PBEsol gives ScV3O6 [R3] a magnetic moment per atom of 0.60 μ_B/atom.
r2SCAN+rVV10 predicts that PtSeBr2 [P21/m] (fixed PtTeBr2 cell) has a mean distance to the closest neighbouring atom of 2.483 Å and an average distance from the Se site to its 4 nearest neighbors of 2.534 Å.
DD-RSH-CAM gives MgZn7S6Se2 [P3m1] a theoretical smallest direct gap of 3.452 eV.
r2SCAN gives K2TaNbO6 [Imm2] a lowest zone-centre optic mode frequency (negative when imaginary) of -30.56 cm-1, a mean electronic dielectric constant ε_∞ of 4.934 and a direction-averaged n(0) of 2.221. In experiments on KTa0.5Nb0.5O3 (alloy), the refractive index is 2.275 (film, at 488 nm).
PBEsol predicts that Zn2GeTe4 [I-42m] (+1.5% uniaxial deformation along [100]) has a lowest zone-centre optic mode frequency (negative when imaginary) of 52.49 cm-1.
r2SCAN predicts that In4AlAs4Sb [R3m] (remark: without LO-TO splitting) has a highest Γ-point phonon frequency of 357 cm-1.
BEEF-vdW predicts that SrCd2Al3 [P6/mmm] has a mean atomic volume of 23.3 A^3/atom.
HSE06 predicts that In4PAsSb2 [P3m1] has a theoretical band gap of 0.00 eV.
HSE06 predicts that NiPt2Au9 [C2/m] has a mean atomic volume of 16.6 A^3/atom.
PBEsol gives CdHg2S3 [Cmc21] (remark: doubtful: the gap is so narrow that the bands may be crossed or inverted) a theoretical band gap of 0.03 eV.
PBEsol gives VIr2Rh [P4/mmm] a mean atomic volume of 13.5 A^3/atom.
MACE-MPA-0 (machine-learned potential) predicts that Rh3Pd3Zn3InGa2 [Cmm2] (under 8 GPa) has a lowest zone-centre optic mode frequency (negative when imaginary) of 60.74 cm-1.
r2SCAN predicts that La2Rh3Al [R-3m] has a ρ(300 K) of 26.4 μΩ-cm.
HSE06 gives Ba2TeCl2 [P-3m1] a theoretical smallest direct gap of 4.031 eV.
r2SCAN gives MgCdZn4Se4STe [P1] a mean electronic dielectric constant ε_∞ of 6.007 and a direction-averaged n(0) of 2.451.
r2SCAN gives Ba2IrO4 [I4/mmm] (biaxially strained by +0.5% in the (110) plane) a strain along the (110) plane normal of -0.373 %.
HSE06 gives LaAgCdSb2 [P3m1] (under 2 GPa) (remark: without LO-TO splitting) a highest Γ-point phonon frequency of 149 cm-1.
HSEsol predicts that Ta3Pd [Cmmm] has a bulk elastic modulus of 221 GPa.
PBEsol gives Na2TiCrSe4 [P2/m] (remark: doubtful) a N(E) within ~0.2 eV of E_F of 0.435 states/eV per atom.
EV93 gives Bi2O2Se (bismuth oxyselenide) [I4/mmm] (biaxially strained by +3% in the (100) plane) a theoretical band gap of 0.55 eV.
r2SCAN gives GaAl4P4As [R3m] a mean atomic volume of 20.9 A^3/atom.
OFR2 predicts that K2BaPtO4 [I-4m2] has a N(E) within ~0.2 eV of E_F of 1.402 states/eV per atom.
r2SCAN predicts that Li2Sr2PAs [P-6m2] has a harmonic mean of the directional hole effective masses of 0.338 mₑ.
PBEsol gives Cd3Hg2SeTe4 [R3m] (-1.6% biaxial strain in the (10-10) plane) (remark: without LO-TO splitting) a highest Γ-point phonon frequency of 167 cm-1.
PET-MAD-S 1.6 (machine-learned potential) predicts that MgHg5Se4Te2 [P3m1] (biaxially strained by -2% in the (0001) plane) (remark: without LO-TO splitting) has a highest Γ-point phonon frequency of 267 cm-1.
HSE06 gives InGaAl4N3P3 [Cm] (-1.5% uniaxial strain along [100]) a theoretical smallest direct gap of 1.331 eV, an energy difference ΔE with respect to the unstrained lattice of 1.906 meV per atom and a uniaxial stress σ (positive in tension) of -2.569 GPa.
HSE06 predicts that AgAlSe2 (silver aluminium diselenide) [P3m1] has a lattice parameter along the a axis of 3.722 Å, a c lattice constant of 7.146 Å, a mass per unit volume of 5.670 g/cc, a mean distance to the closest neighbouring atom of 2.550 Å, a shortest Al–neighbor distance in the first coordination shell of 2.517 Å and a distance from aluminum to the furthest atom in its first coordination sphere of 2.612 Å. Experimentally, AgAlSe2 (chalcopyrite, I-42d) has a density of 5.07 g/cm³ (X-ray).
PBEsol gives Mg2AlB6 [R-3m] a N(E) within ~0.4 eV of E_F of 0.172 states/eV per atom, a G_H of 125.5 GPa, a Hill-averaged Young's modulus of 301.5 GPa, a Γ-point frequency of the computational cell's topmost phonon branch of 831.9 cm-1, an energy of mixing ΔE_mix (reference states: AlB2 and MgB2, both in space group P6/mmm) of -23.85 meV per atom and a ν (Hill average) of 0.201.
SevenNet-0 (machine-learned potential) gives V4MgC2Sb [P-6m2] a G_H of 37.31 GPa, a Hill-averaged Young's modulus of 98.95 GPa, an elastic stiffness constant C11 of 179.9 GPa, an elastic stiffness constant C12 of 98.35 GPa, an elastic stiffness constant C13 of 48.36 GPa and an elastic stiffness constant C33 of 131.0 GPa.
MS1 gives InAl4N3As2 [I-4m2] a theoretical band gap of 0.00 eV.
PBEsol predicts that CaNi3B [P4mm] has a heat of formation of -0.23 eV/atom.
PET-OMat-S (machine-learned potential) gives RhNi3 [I4/mmm] a G_H of 91.08 GPa, a Hill-averaged Young's modulus of 237.2 GPa, an elastic stiffness constant C11 of 270.3 GPa, an elastic stiffness constant C12 of 164.6 GPa, an elastic stiffness constant C13 of 162.6 GPa and an elastic stiffness constant C33 of 278.1 GPa.